First-principles data

Cu$_2$InGaTe$_4$ [No. 82] was studied in r²SCAN+rVV10 shifted to the HSE06 gap, where its theoretical absorption threshold measured from the band-gap energy equals 0.03 eV, its optical absorption edge at 10 μm⁻¹ (direct transitions only) equals 2.07 eV, its direct absorption coefficient at 589 nm equals 11 per μm and its η$_{max}$ of an ideal 0.5 μm thick solar cell (direct transitions only) equals 31.5 %.

RbTlMoBr$_6$ [No. 163] was studied in r²SCAN+U+rVV10 shifted to the HSE06 gap, where its theoretical absorption threshold measured from the band-gap energy equals 0.33 eV, its optical absorption edge at 10 μm⁻¹ (direct transitions only) equals 1.52 eV, its direct absorption coefficient at 589 nm equals 3.0 per μm and its η$_{max}$ of an ideal 0.5 μm thick solar cell (direct transitions only) equals 21.6 %.

Within r²SCAN shifted to the HSE06 gap + SOC, La3MgAlTe7 [P63] is found to have a theoretical absorption threshold measured from the band-gap energy of 0.40 eV, an optical absorption edge at 10 μm⁻¹ (direct transitions only) of 2.52 eV, a direct absorption coefficient at 589 nm of 0.46 per μm and a η$_{max}$ of an ideal 0.5 μm thick solar cell (direct transitions only) of 15.8 %.

Within r²SCAN+rVV10 shifted to the HSE06 gap, Tl$_4$Ho$_3$PuS$_8$ [No. 166] (remark: 4f levels left out) is found to have a theoretical absorption threshold measured from the band-gap energy of 0.74 eV, an optical absorption edge at 10 μm⁻¹ (direct transitions only) of 4.01 eV, a direct absorption coefficient at 589 nm of 0.00 per μm and a η$_{max}$ of an ideal 0.5 μm thick solar cell (direct transitions only) of 3.6 %.

Tl$_2$NdSmS$_4$ [No. 10] was studied in r²SCAN+rVV10 shifted to the HSE06 gap (remark: 4f levels left out), where its theoretical absorption threshold measured from the band-gap energy equals 0.89 eV, its optical absorption edge at 10 μm⁻¹ (direct transitions only) equals 3.81 eV, its direct absorption coefficient at 589 nm equals 0.00 per μm and its η$_{max}$ of an ideal 0.5 μm thick solar cell (direct transitions only) equals 3.1 %.

Rb$_2$HoYSe$_4$ [No. 10] was studied in r²SCAN+rVV10 shifted to the HSE06 gap (remark: 4f levels left out), where its theoretical absorption threshold measured from the band-gap energy equals 0.79 eV, its optical absorption edge at 10 μm⁻¹ (direct transitions only) equals 3.59 eV, its direct absorption coefficient at 589 nm equals 0.00 per μm and its η$_{max}$ of an ideal 0.5 μm thick solar cell (direct transitions only) equals 0.9 %.

Rb$_2$CaMgSb$_2$ [No. 115] was studied in r²SCAN+rVV10 shifted to the HSE06 gap, where its theoretical absorption threshold measured from the band-gap energy equals 0.13 eV, its optical absorption edge at 10 μm⁻¹ (direct transitions only) equals 2.70 eV, its direct absorption coefficient at 589 nm equals 1.6 per μm and its η$_{max}$ of an ideal 0.5 μm thick solar cell (direct transitions only) equals 21.0 %.

Cs$_2$AgNp$_3$S$_8$ [No. 1] was studied in r²SCAN+rVV10 shifted to the HSE06 gap, where its theoretical absorption threshold measured from the band-gap energy equals 0.05 eV, its optical absorption edge at 10 μm⁻¹ (direct transitions only) equals 1.22 eV, its direct absorption coefficient at 589 nm equals 11 per μm and its η$_{max}$ of an ideal 0.5 μm thick solar cell (direct transitions only) equals 27.3 %.

Within r²SCAN+rVV10 shifted to the HSE06 gap, NaInPu$_2$Cl$_8$ [No. 10] is found to have a theoretical absorption threshold measured from the band-gap energy of 0.11 eV, an optical absorption edge at 10 μm⁻¹ (direct transitions only) of 5.11 eV, a direct absorption coefficient at 589 nm of 0.00 per μm and a η$_{max}$ of an ideal 0.5 μm thick solar cell (direct transitions only) of 6.2 %.

Cd$_4$ZnS$_5$ [No. 160] was studied in r²SCAN shifted to the HSE06 gap, where its theoretical absorption threshold measured from the band-gap energy equals 0.04 eV, its optical absorption edge at 10 μm⁻¹ (direct transitions only) equals 3.49 eV, its direct absorption coefficient at 589 nm equals 0.00 per μm and its η$_{max}$ of an ideal 0.5 μm thick solar cell (direct transitions only) equals 17.2 %.

Within r²SCAN+rVV10 shifted to the HSE06 gap, Cs$_2$CeS$_2$Br$_2$ [No. 139] is found to have a theoretical absorption threshold measured from the band-gap energy of 0.13 eV, an optical absorption edge at 10 μm⁻¹ (direct transitions only) of 2.58 eV, a direct absorption coefficient at 589 nm of 4.2 per μm and a η$_{max}$ of an ideal 0.5 μm thick solar cell (direct transitions only) of 29.4 %.

TbDyCu$_2$O$_2$Se$_2$ [No. 99] was studied in r²SCAN shifted to the HSE06 gap (remark: 4f levels left out), where its theoretical absorption threshold measured from the band-gap energy equals 0.05 eV, its optical absorption edge at 10 μm⁻¹ (direct transitions only) equals 3.53 eV, its direct absorption coefficient at 589 nm equals 0.00 per μm and its η$_{max}$ of an ideal 0.5 μm thick solar cell (direct transitions only) equals 12.5 %.

Within r²SCAN+rVV10 shifted to the HSE06 gap, Ba2Ca2As2O [I4/mmm] is found to have a theoretical absorption threshold measured from the band-gap energy of 0.02 eV, an optical absorption edge at 10 μm⁻¹ (direct transitions only) of 2.73 eV, a direct absorption coefficient at 589 nm of 5.3 per μm and a η$_{max}$ of an ideal 0.5 μm thick solar cell (direct transitions only) of 31.3 %.

Cu$_2$ZnSiTe$_3$S [No. 8] was studied in r²SCAN shifted to the HSE06 gap, where its theoretical absorption threshold measured from the band-gap energy equals 0.34 eV, its optical absorption edge at 10 μm⁻¹ (direct transitions only) equals 2.28 eV, its direct absorption coefficient at 589 nm equals 7.7 per μm and its η$_{max}$ of an ideal 0.5 μm thick solar cell (direct transitions only) equals 24.1 %.

Within r²SCAN shifted to the HSE06 gap, NpZrN2Te [P21/m] is found to have a theoretical absorption threshold measured from the band-gap energy of 0.15 eV, an optical absorption edge at 10 μm⁻¹ (direct transitions only) of 1.92 eV, a direct absorption coefficient at 589 nm of 19 per μm and a η$_{max}$ of an ideal 0.5 μm thick solar cell (direct transitions only) of 27.6 %.

Within r²SCAN+rVV10 shifted to the HSE06 gap, NpSe4Br6 [P-1] is found to have a theoretical absorption threshold measured from the band-gap energy of 0.34 eV, an optical absorption edge at 10 μm⁻¹ (direct transitions only) of 1.77 eV, a direct absorption coefficient at 589 nm of 18 per μm and a η$_{max}$ of an ideal 0.5 μm thick solar cell (direct transitions only) of 22.4 %.

Rb$_3$Bi$_5$Cu$_2$S$_{10}$ [No. 58] was studied in r²SCAN+rVV10 shifted to the HSE06 gap, where its theoretical absorption threshold measured from the band-gap energy equals 0.03 eV, its optical absorption edge at 10 μm⁻¹ (direct transitions only) equals 3.02 eV, its direct absorption coefficient at 589 nm equals 0.70 per μm and its η$_{max}$ of an ideal 0.5 μm thick solar cell (direct transitions only) equals 21.7 %.

PaHS$_2$ [No. 160] was studied in r²SCAN+rVV10 shifted to the HSE06 gap, where its theoretical absorption threshold measured from the band-gap energy equals 0.37 eV, its optical absorption edge at 10 μm⁻¹ (direct transitions only) equals 2.94 eV, its direct absorption coefficient at 589 nm equals 0.00 per μm and its η$_{max}$ of an ideal 0.5 μm thick solar cell (direct transitions only) equals 7.9 %.

DyBi$_2$O$_4$Br [No. 123] was studied in r²SCAN shifted to the HSE06 gap (remark: 4f levels left out), where its theoretical absorption threshold measured from the band-gap energy equals 0.76 eV, its optical absorption edge at 10 μm⁻¹ (direct transitions only) equals 4.31 eV, its direct absorption coefficient at 589 nm equals 0.00 per μm and its η$_{max}$ of an ideal 0.5 μm thick solar cell (direct transitions only) equals 3.3 %.

Within r²SCAN shifted to the HSE06 gap, LaCuO3 [P21/c] is found to have a theoretical absorption threshold measured from the band-gap energy of 0.02 eV, an optical absorption edge at 10 μm⁻¹ (direct transitions only) of 2.83 eV, a direct absorption coefficient at 589 nm of 0.00 per μm and a η$_{max}$ of an ideal 0.5 μm thick solar cell (direct transitions only) of 8.6 %.

Na3Pm3HfS8 [R-3m] was studied in r²SCAN+rVV10 shifted to the HSE06 gap (remark: 4f levels left out), where its theoretical absorption threshold measured from the band-gap energy equals 0.70 eV, its optical absorption edge at 10 μm⁻¹ (direct transitions only) equals 3.58 eV, its direct absorption coefficient at 589 nm equals 0.00 per μm and its η$_{max}$ of an ideal 0.5 μm thick solar cell (direct transitions only) equals 2.8 %.

Rb$_3$ScCr$_2$Se$_6$ [No. 12] was studied in r²SCAN+rVV10 shifted to the HSE06 gap, where its theoretical absorption threshold measured from the band-gap energy equals 0.37 eV, its optical absorption edge at 10 μm⁻¹ (direct transitions only) equals 2.30 eV, its direct absorption coefficient at 589 nm equals 0.034 per μm and its η$_{max}$ of an ideal 0.5 μm thick solar cell (direct transitions only) equals 15.4 %.

Within r²SCAN shifted to the HSE06 gap, orthorhombic PuBa<sub>5</sub>N<sub>4</sub>H<sub>2</sub> [Amm2, no. 38] is found to have a theoretical absorption threshold measured from the band-gap energy of 0.11 eV, an optical absorption edge at 10 μm⁻¹ (direct transitions only) of 2.75 eV, a direct absorption coefficient at 589 nm of 0.00 per μm and a η$_{max}$ of an ideal 0.5 μm thick solar cell (direct transitions only) of 18.0 %.

Rb$_3$CuBr$_5$ [No. 72] was studied in r²SCAN+rVV10 shifted to the HSE06 gap, where its theoretical absorption threshold measured from the band-gap energy equals 0.08 eV, its optical absorption edge at 10 μm⁻¹ (direct transitions only) equals 2.22 eV, its direct absorption coefficient at 589 nm equals 9.4 per μm and its η$_{max}$ of an ideal 0.5 μm thick solar cell (direct transitions only) equals 26.0 %.

ZnFeGeO$_4$ [No. 91] was studied in r²SCAN+U shifted to the HSE06 gap, where its theoretical absorption threshold measured from the band-gap energy equals 1.48 eV, its optical absorption edge at 10 μm⁻¹ (direct transitions only) equals 5.07 eV, its direct absorption coefficient at 589 nm equals 0.00 per μm and its η$_{max}$ of an ideal 0.5 μm thick solar cell (direct transitions only) equals 1.7 %.

CrP$_5$O$_{15}$ [No. 7] was studied in r²SCAN+U+rVV10 shifted to the HSE06 gap, where its theoretical absorption threshold measured from the band-gap energy equals 0.06 eV, its optical absorption edge at 10 μm⁻¹ (direct transitions only) equals 1.70 eV, its direct absorption coefficient at 589 nm equals 2.5 per μm and its η$_{max}$ of an ideal 0.5 μm thick solar cell (direct transitions only) equals 22.0 %.

Within r²SCAN+rVV10 shifted to the HSE06 gap, YAs3S6 [P21/m] is found to have a theoretical absorption threshold measured from the band-gap energy of 0.49 eV, an optical absorption edge at 10 μm⁻¹ (direct transitions only) of 2.42 eV, a direct absorption coefficient at 589 nm of 4.0 per μm and a η$_{max}$ of an ideal 0.5 μm thick solar cell (direct transitions only) of 20.6 %.

Within r²SCAN+rVV10 shifted to the HSE06 gap, Sr$_{11}$Cd$_6$Sb$_{12}$ [No. 12] is found to have a theoretical absorption threshold measured from the band-gap energy of 0.21 eV, an optical absorption edge at 10 μm⁻¹ (direct transitions only) of 1.96 eV, a direct absorption coefficient at 589 nm of 13 per μm and a η$_{max}$ of an ideal 0.5 μm thick solar cell (direct transitions only) of 21.8 %.

SnVSbO$_6$ [No. 163] was studied in r²SCAN+U shifted to the HSE06 gap, where its theoretical absorption threshold measured from the band-gap energy equals 0.89 eV, its optical absorption edge at 10 μm⁻¹ (direct transitions only) equals 4.09 eV, its direct absorption coefficient at 589 nm equals 0.074 per μm and its η$_{max}$ of an ideal 0.5 μm thick solar cell (direct transitions only) equals 7.1 %.

Within r²SCAN+U shifted to the HSE06 gap, Zn$_2$FeV$_3$O$_8$ [No. 166] is found to have a theoretical absorption threshold measured from the band-gap energy of 0.16 eV, an optical absorption edge at 10 μm⁻¹ (direct transitions only) of 2.35 eV, a direct absorption coefficient at 589 nm of 0.00 per μm and a η$_{max}$ of an ideal 0.5 μm thick solar cell (direct transitions only) of 14.5 %.

InUS4 [P2/m] was studied in r²SCAN+rVV10 shifted to the HSE06 gap, where its theoretical absorption threshold measured from the band-gap energy equals 0.50 eV, its optical absorption edge at 10 μm⁻¹ (direct transitions only) equals 3.25 eV, its direct absorption coefficient at 589 nm equals 0.00 per μm and its η$_{max}$ of an ideal 0.5 μm thick solar cell (direct transitions only) equals 6.3 %.

Ca$_4$Bi$_2$O [No. 139] was studied in r²SCAN+rVV10 shifted to the HSE06 gap, where its theoretical absorption threshold measured from the band-gap energy equals 0.32 eV, its optical absorption edge at 10 μm⁻¹ (direct transitions only) equals 2.19 eV, its direct absorption coefficient at 589 nm equals 6.7 per μm and its η$_{max}$ of an ideal 0.5 μm thick solar cell (direct transitions only) equals 21.6 %.